Simulation summary

Within DFT-r2SCAN, an O atom (bonded to 1 Ga and 3 Zn; 3.45 Å from the defect) at interstitial H (charge +1; as a hydroxyl; nearest metals Ga at 2.5 Å, Zn at 2.5 Å, Zn at 2.5 Å, Zn at 2.6 Å and Ga at 3.0 Å) in amorphous InGaZnO4 (a-InGaZnO4) (remark: such values missed their lab check; a learned potential made the glass) is found to have an oxygen-17 quadrupolar coupling C_Q of -2.59 MHz and a quadrupole asymmetry parameter η of 0.16.
Within LAK on r2SCAN geometries, an O atom (bonded to 2 Ga and 1 Zn; 3.09 Å from the defect) at interstitial H (charge -1; as a hydroxyl; nearest metals Ga at 2.3 Å, Ga at 2.8 Å, In at 2.9 Å, Zn at 2.9 Å and In at 3.3 Å) in amorphous 2:2:1 indium-gallium-zinc oxide (remark: such values missed their lab check; a learned potential made the glass; metals trap two of the electrons, and in HSE06 such forms are almost never as stable as charge +1; includes a lasting rearrangement of the glass) is found to have an oxygen-17 quadrupolar coupling C_Q of 4.70 MHz.
An O atom (bonded to 3 In and 1 Zn at 1.99 to 2.31 Å) in amorphous 5:1:3 indium-gallium-zinc oxide (no defects, quench #2) was studied in LAK on r2SCAN geometries (remark: such values missed their lab check; a learned potential made the glass), where its oxygen-17 quadrupolar coupling C_Q equals 1.85 MHz.
Within DFT-r2SCAN, an O atom (bonded to 1 In, 1 Ga and 2 Zn; 3.26 Å from the defect) at interstitial H (charge +1; as a hydroxyl; nearest metals Ga at 2.4 Å, In at 2.7 Å, Ga at 2.8 Å, In at 2.8 Å and In at 2.8 Å) in amorphous In-Ga-Zn oxide (In:Ga:Zn = 4:2:3) (remark: such values missed their lab check; a learned potential made the glass) is found to have an oxygen-17 quadrupolar coupling C_Q of -2.19 MHz and a quadrupole asymmetry parameter η of 0.56.
Within DFT-r2SCAN, an O atom (bonded to 1 In and 3 Zn; to 1 In and 4 Zn without the defect; 3.70 Å from the defect) at an O vacancy (charge +2; the missing O was bonded to 2 In and 2 Zn; nearest metals In at 2.2 Å, Zn at 2.5 Å, Zn at 2.5 Å, In at 2.7 Å and In at 3.2 Å) in amorphous In-Zn oxide (In:Zn = 1:3) (remark: such values missed their lab check; a learned potential made the glass) is found to have an oxygen-17 quadrupolar coupling C_Q of -1.71 MHz and a quadrupole asymmetry parameter η of 0.75.
An O atom (bonded to 2 In and 2 Zn at 1.92 to 2.26 Å) in amorphous 2:1:2 indium-gallium-zinc oxide (no defects, quench #2) was studied in r2SCAN with semicore states (remark: such values missed their lab check; a learned potential made the glass), where its oxygen-17 quadrupolar coupling C_Q equals 1.10 MHz.
An O atom (bonded to 1 Ga and 2 Zn; 2.70 Å from the defect) at an O vacancy (charge 0; the missing O was bonded to 1 In and 2 Zn; nearest metals In at 1.8 Å, Zn at 1.8 Å, Zn at 2.2 Å, Zn at 2.8 Å and In at 3.4 Å) in amorphous In-Ga-Zn oxide (In:Ga:Zn = 1:1:2) was studied in DFT-r2SCAN (remark: such values missed their lab check; a learned potential made the glass), where its oxygen-17 quadrupolar coupling C_Q equals 4.27 MHz and its quadrupole asymmetry parameter η equals 0.63.
An O atom (bonded to 4 In; 2.95 Å from the defect) at interstitial H (charge +1; as a hydroxyl; nearest metals In at 2.6 Å, In at 2.7 Å, In at 2.9 Å, In at 3.0 Å and In at 3.2 Å) in non-crystalline In-Zn oxide of metal composition In:Zn = 5:1 was studied in LAK on r2SCAN geometries (remark: such values missed their lab check; a learned potential made the glass), where its oxygen-17 quadrupolar coupling C_Q equals 2.73 MHz.
Within LAK on r2SCAN geometries, an O atom (bonded to 4 In; 2.68 Å from the defect) at an O vacancy holding two H (charge 0; as two H on metals; the missing O was bonded to 4 In; nearest metals In at 2.1 Å, In at 2.2 Å, In at 2.7 Å, In at 3.0 Å and In at 3.5 Å) in amorphous In-Zn oxide (In:Zn = 2:1) (remark: such values missed their lab check; a learned potential made the glass; the structure isn't a minimum in HSE06) is found to have an oxygen-17 quadrupolar coupling C_Q of -2.15 MHz.
An O atom (bonded to 1 In and 2 Ga; to 2 In and 2 Ga without the defect; 2.59 Å from the defect) at an O vacancy holding one H (charge -1; as H on metal; the missing O was bonded to 2 In, 1 Ga and 1 Zn; nearest metals In at 2.0 Å, In at 2.2 Å, Ga at 2.2 Å, Zn at 2.3 Å and Ga at 3.5 Å) in amorphous 1:3:2 indium-gallium-zinc oxide was studied in HSE06 on r2SCAN geometries (remark: such values missed their lab check; a learned potential made the glass; metals trap two of the electrons, and in HSE06 such forms are almost never as stable as charge +1), where its oxygen-17 quadrupolar coupling C_Q equals 5.95 MHz.
An O atom (bonded to 4 In; 3.20 Å from the defect) at an O vacancy holding one H (charge +1; as H on metal; the missing O was bonded to 3 In and 1 Zn; nearest metals Zn at 1.7 Å, In at 2.2 Å, In at 2.5 Å, In at 2.6 Å and In at 3.4 Å) in amorphous 3:1:2 indium-gallium-zinc oxide was studied in HSE06 on r2SCAN geometries (remark: such values missed their lab check; a learned potential made the glass; includes a lasting rearrangement of the glass), where its oxygen-17 quadrupolar coupling C_Q equals 1.97 MHz.
Within LAK on r2SCAN geometries, an O atom (bonded to 3 In at 2.10 to 2.13 Å) in amorphous In2O3 (a-In2O3) (no defects, quench #4) (remark: such values missed their lab check; a learned potential made the glass) is found to have an oxygen-17 quadrupolar coupling C_Q of 4.41 MHz.